DFT results

double perovskite Bi2FeCrO6; Meep, on r2SCAN with the gap of HSE06; wire grid polarizer contrast ratio at 248 nm 14.8 dB; 248 nm transmittance as a wire-grid polarizer 55 %
Ga4Sb3As (space group I-42m); r2SCAN; r2SCAN electron-phonon coupling constant λ at a doping of 0.05 holes per atom 0.23; ω_log (r2SCAN, 0.05 holes/atom) 14.5 meV; r2SCAN-based critical temperature for superconductivity in anisotropic theory under p-type doping of 0.05 holes per atom 0.0 K; r2SCAN Tc for p-type doping of 0.05 holes per atom 0.0 K
In2B3Se3 (3 1 3) (space group P-1); r2SCAN; specific surface energy 0.25 J m⁻²
Pb4HfTiO8 (lead hafnium titanium oxide) (space group P-4b2); r2SCAN with independent particles and HSE06's gap, at 589 nm; Δn at 589 nm (for hν < direct Eg) 0.039; n at 589 nm (for ħω < direct Eg) 2.37
LiCrN2 (lithium chromium nitride) (space group I-42d); SCAN; ΔEf -0.61 eV per atom
Pd2Ga2Al (space group P-3m1), (0001) surface; r2SCAN; workfunction 4.58 eV
Cu3VSeS3 (space group Pmn2_1); r2SCAN+rVV10; compression modulus 89 GPa
GaTeBr (space group Pmn21); HSE06+D3; ΔEf -0.65 eV per atom